Computed values

- Co₅Ge₂Si₃ in C2/m, (001) biaxial strain, ε = -1.5%: DFT-PBEsol density of states within about 0.2 eV of the Fermi level 0.594 states/eV per atom, spin polarisation near the Fermi level -8.04 %, largest spin moment on one atom 0.538 μB, energy relative to the unstrained cell 2.552 meV/atom, mean in-plane stress, positive in tension -2.208 GPa